LAK on r2SCAN geometries gives a Zn atom (bonded to 4 O; 3.88 Å from the defect) at an O vacancy (charge +2; the missing O was bonded to 3 In and 1 Zn; nearest metals In at 2.0 Å, In at 2.2 Å, In at 2.6 Å, Zn at 2.8 Å and Zn at 2.9 Å) in amorphous indium-zinc oxide (1:3 In:Zn) (remark: such values missed their lab check; a learned potential made the glass; includes a lasting rearrangement of the glass; the sign means little, as η is near 1) a zinc-67 quadrupolar coupling C_Q of 10.9 MHz.
DFT-r2SCAN predicts that a Zn atom (bonded to 4 O; 3.71 Å from the defect) at an O vacancy holding one H (charge +1; as H on metal; the missing O was bonded to 2 In and 2 Zn; nearest metals In at 2.0 Å, Zn at 2.2 Å, Zn at 2.2 Å, In at 2.6 Å and Zn at 3.2 Å) in InGaZnO4 (amorphous) (remark: such values missed their lab check; a learned potential made the glass) has a zinc-67 quadrupolar coupling C_Q of 35.2 MHz and a η_Q of 0.54.
HSE06 on r2SCAN geometries predicts that a Zn atom (bonded to 4 O; 3.49 Å from the defect) at an O vacancy holding one H (charge +1; as H on metal; the missing O was bonded to 1 Ga and 3 Zn; nearest metals Zn at 1.5 Å, Zn at 2.1 Å, Zn at 2.1 Å, Ga at 2.4 Å and Zn at 3.4 Å) in amorphous gallium-zinc oxide (1:5 Ga:Zn) (remark: such values missed their lab check; a learned potential made the glass) has a zinc-67 quadrupolar coupling C_Q of 27.0 MHz.
DFT-r2SCAN predicts that a Zn atom (bonded to 4 O at 1.88 to 2.09 Å) in amorphous phase of In-Ga-Zn-O with 2:1:3 cation stoichiometry (non-defective cell, melt-quench realization 2) (remark: such values missed their lab check; a learned potential made the glass) has a zinc-67 quadrupolar coupling C_Q of -24.7 MHz and a η_Q of 0.83.
DFT-r2SCAN predicts that a Zn atom (with a share of the trapped electrons; neighbours O at 1.91, 1.98 and 2.00 Å; nearest metal Zn at 2.46 Å; 4.1 Å from the defect) at interstitial H (charge -1; as a hydroxyl; nearest metals Zn at 2.4 Å, Zn at 2.5 Å, Zn at 2.5 Å, Zn at 2.5 Å and Zn at 2.6 Å) in amorphous indium-zinc oxide (1:5 In:Zn) (remark: such values missed their lab check; a learned potential made the glass; it may ionize in a larger cell; metals trap two of the electrons, and in HSE06 such forms are almost never as stable as charge +1; the sign means little, as η is near 1) has a zinc-67 quadrupolar coupling C_Q of -15.0 MHz and a η_Q of 0.87.
HSE06 on r2SCAN geometries predicts that a Zn atom (bonded to 4 O at 1.94 to 2.06 Å) in amorphous In-Ga-Zn oxide (In:Ga:Zn = 1:3:6) (defect-free, quenched sample 2) (remark: such values missed their lab check; a learned potential made the glass) has a zinc-67 quadrupolar coupling C_Q of 30.5 MHz.
HSE06 on r2SCAN geometries gives a Zn atom (bonded to 4 O; 2.72 Å from the defect) at interstitial H (charge -1; as a hydroxyl; nearest metals In at 2.6 Å, In at 2.6 Å, Zn at 2.7 Å, Zn at 2.8 Å and Zn at 3.0 Å) in amorphous In-Ga-Zn oxide (In:Ga:Zn = 2:1:2) (remark: such values missed their lab check; a learned potential made the glass; it may ionize in a larger cell; metals trap two of the electrons, and in HSE06 such forms are almost never as stable as charge +1; includes a lasting rearrangement of the glass) a zinc-67 quadrupolar coupling C_Q of -24.9 MHz.
HSE06 on r2SCAN geometries gives a Zn atom (bonded to 4 O at 1.90 to 2.16 Å) in amorphous In-Ga-Zn oxide (In:Ga:Zn = 2:1:1) (defect-free, quenched sample 5) (remark: such values missed their lab check; a learned potential made the glass) a zinc-67 quadrupolar coupling C_Q of -27.2 MHz.